A complex of La at the Hf position and Nb at the Hf position in baddeleyite-type hafnia (charge -1, spin 1/2, about C1 symmetry, nucleus: Nb with 7 O at 1.97 to 2.27 Å, part of the defect and with the most spin) was studied in DD-PBE0 on HSE06 geometries (remark: transition-metal guests' couplings missed their lab check; much of the isotropic part may be the PAW potential's error; the PAW potential put a test molecule's isotropic part far off; the orbital term is left out, and may be large), where its isotropic hyperfine parameter a(⁹³Nb) equals -248 MHz.